Computed values

rutile TiO₂ codoped with 1 Nd_Ti and 1 F_O per 8 f.u., most stable configuration found, fully relaxed cell, P1 symmetry, parent rutile axes a ≤ b, monodomain response at 0 K and fixed strain; DFT-LDA (remark: the same calculation in r2SCAN+rVV10 missed its lab check; the rutile cell is partly reconstructed; the cell is polar, so this may be a frozen ferroelectric's response; undoped rutile TiO2 comes out much too soft); isotropic average of the static dielectric tensor: 34.6; static k-value in the a direction: 29.9; static εr along b: 30.1; static dielectric constant along c: 43.8
perovskite SrTiO₃ with 1 Ti replaced by Zr in a supercell of 4 formula units, P1 phase, (001) film epitaxially constrained to the SrMoO₃ lattice, pseudocubic axes a ≤ b, single domain at constant strain and 0 K; DFT-LDA (remark: the same calculation in r2SCAN+rVV10 missed its lab check; for one orientation of the dopants; the cell is polar, so this may be a frozen ferroelectric's response; omits the quantum motion that keeps real SrTiO3 non-polar); isotropic average of the static dielectric tensor: 79.8; static out-of-plane permittivity: 58.1; static k-value in the a direction: 83.2; static εr along b: 98.0; static dielectric constant along c: 58.1